crystal & space group & theory & largest principal refractive index in the long-wavelength limit & Wemple–DiDomenico oscillator energy [eV] \\
\hline
lutetium tellurate & #136 & r2SCAN with the gap of HSE06, with independent particles & 1.97 & 10.3 \\
barium tetragermanate & #188 & r2SCAN with the gap of HSE06, with independent particles & 1.72 & 11.4 \\